DFT results

When an Al substitutional on La complexed with an O monovacancy in hexagonal lanthanum oxide (space group P-3m1, no. 164) (charge +1, spin 1/2, on the O site with 6 La at a mean 2.73 Å, about Cs symmetry, nucleus: La with 7 O at 2.35 to 2.77 Å, 3.82 Å from the atom with the most spin, mean of 2 alike) is calculated with r2SCAN on HSE06 geometries (remark: the isotropic part lacks core polarization), the ¹³⁹La Fermi contact hyperfine coupling is 13.9 MHz and the lanthanum-139 axial hyperfine parameter b (with A∥ = a + 2b) is 0.19 MHz.